Calculated properties

rev-vdW-DF2 run on SiHCl3 adsorbed on Si-terminated TaSi2(10-12) precovered with 15.7 F per nm², A = 1.53 nm² (remark: the surface itself rearranges; the layer rearranges into a lower form than its reference; the layer has a lower arrangement that the search missed; the search may have missed a lower arrangement of the layer; may include a further rebuilding of the surface) finished: longest Cl-Si bond length in the adsorbate = 2.06 Å, length of the Si–H bond in the adsorbed state = 1.48 Å
rev-vdW-DF2 run on SiCl4 adsorbed on the Co/Si-terminated (100) surface of CoSi precovered with 3.2 Me-amd per nm², 1.56 nm² cell, Me-amd: N,N'-dimethylacetamidinate (remark: the layer has a lower arrangement that the search missed) finished: longest Cl-Si bond length in the adsorbate = 2.04 Å